- β-gallium: r²SCAN net spin moment 0.00 Bohr magnetons per atom
- NbAsO5 (C2/c): r²SCAN+rVV10 net spin moment 0.00 Bohr magnetons per atom
- silver tantalum oxide Ag2Ta4O11 (R-3c): r²SCAN net spin moment 0.00 Bohr magnetons per atom
- zirconium nickel boride ZrNi5B2 (Immm): r²SCAN net spin moment 0.00 Bohr magnetons per atom
- intermetallic YCu2Sn2 (P4/nmm): r²SCAN net spin moment 0.00 Bohr magnetons per atom
- Bi6O8S (R-3): r²SCANh net spin moment 0.00 Bohr magnetons per atom
- intermetallic Ti6AuIn (Pm-3): PBEsol net spin moment 0.00 Bohr magnetons per atom
- sodium lead bromide Na2PbBr4 (Cmmm): HSEsol net spin moment 0.00 Bohr magnetons per atom